Computed values

compound; space group; method; elastic constant C44 [GPa]; Poisson's ratio (Hill average); longitudinal speed of sound in a polycrystal [km/s]; transverse speed of sound in a polycrystal [km/s]; elastic Debye temperature [K]
yttrium scandium nitride YSc₄N₅; I4/m, No. 87; PET-MAD-S 1.6 (machine-learned potential); 153.8; 0.170; 9.020; 5.686; 814.0